Simulation summary

compound; symmetry; system; functional; computed smallest valence-to-conduction band gap at the same k-point [eV]
In2Cd3SnO8; Cm; -; HSE06; 1.735
HfSnSeS3; -; 2D slab, +1.6% uniaxial strain in its plane, at right angles to a shortest lattice vector, other dimensions held; HSE06; 1.015